Task: estimate the HSEsol result for Ti6ZnSi (space group Pm-3).
Answer: lowest optical-branch frequency at the BZ center (negative for an imaginary mode) 164.5 cm⁻¹

Task: estimate the rev-vdW-DF2 result for Y$_2$ZrP$_3$ (space group I4/mmm, tetragonal) (+1% isotropic strain within the (001) plane).
Answer: lowest optical-branch frequency at the BZ center (negative for an imaginary mode) 103.3 cm⁻¹

Task: estimate the vdW-DF3-opt1 result for NaIF$_2$ (space group P6$_3$/mmc, hexagonal) (remark: doubtful).
Answer: lowest optical-branch frequency at the BZ center (negative for an imaginary mode) -84.22 cm⁻¹

Q: What does PBEsol give for Pb$_2$AlNbO$_6$ (space group Pmm2, orthorhombic)?
A: The lowest optical-branch frequency at the BZ center (negative for an imaginary mode) is 25.06 cm⁻¹, the average ε$_∞$ is 6.926 and the long-wavelength index of refraction (isotropic average) is 2.632.